Calculated properties

Within HSE12s, a neutral Al vacancy in Zn3Al [I4/mmm, no. 139] (32 atoms per supercell) is found to have a near-Fermi-level density of states (DOS, window half-width ≈ 0.4 eV) of 0.285 states/eV per atom.

Within HSE06, the (110) surface of Sc5AuAl4 [P4/mmm] (4.8 Å film) is found to have a WF of 3.31 eV.